ordered Zn0.25Cd0.75Te in P3m1, no. 156 / LDA / Debye temperature (elastic) 166.9 K
ZrNiB4 in Cmmm, no. 65 / LDA / D(E) averaged from about 0.4 eV below to about 0.4 eV above EF 0.302 states/eV per atom
ordered In0.2Ga0.8Sb in I-4, no. 82 / r²SCAN / formation enthalpy -0.23 eV/atom
ordered In0.5Ga0.5As in Cmmm, no. 65 / HSE06 / computed Eg 0.74 eV; vs experimental value: In0.5Ga0.5As (alloy, F-43m): band gap 0.75 eV
Si5C in P3m1, no. 156, (0001) in-plane biaxial strain of +1.6%, no out-of-plane cell relaxation / MACE-MPA-0 (machine-learned potential) / lowest zone-center optical phonon frequency (negative if imaginary) 100.3 1/cm
VP in P-6m2, no. 187 / PET-OMAD-S (machine-learned potential) / C44 206.4 GPa / max. Γ phonon freq. (computed cell) 418.1 1/cm / Poisson's ratio νH in the Hill approximation 0.213 / longitudinal acoustic velocity (polycrystalline average) 8.117 km s⁻¹ / shear sound speed (polycrystalline) 4.902 km s⁻¹ / Debye temperature (elastic) 688.6 K
TiAgF6 in P-1, no. 2 / PBEsol / largest single-site spin moment (m_max) 0.592 μ_B
BeGePAs in I2_12_12_1, no. 24 / LDA / conduction-band effective mass 0.33 m₀